DFT results

copper thiochromite (P2/m, monoclinic)
functional: revPBE
remark: doubtful: it includes the strain energy of another functional's geometry
energy per atom referenced to the Fd3̄m structure: 108.8 meV atom⁻¹

Fe5Si3 (P63/mcm), -3.6% biaxial strain in the (0001) plane, other dimensions held
functional: r²SCAN
net spin moment: 0.99 μ_B/atom
measured: unstrained Fe5Si3 (D8_8 (Mn5Si3 type), P63/mcm): saturation moment per atom 0.606 μB (0 K)